DFT results

Task: estimate the LDA+SOC result for an aluminum-for-germanium substitution (Al_Ge) (next to 4 Sn) in SnGe₂ [P3m1] (1 out of 16).
Answer: D(E) averaged from about 0.4 eV below to about 0.4 eV above E_F 0.141 states/eV per atom